First-principles data

formula; space group; functional; remark; energy of mixing from SrF2 and SrCl2 in the Fm-3m structure [meV/atom]
cubic Sr2ClF3; Pn-3m, #224; DFT (PBEsol); doubtful: the cell and its end members may not have kept one structure; 195.9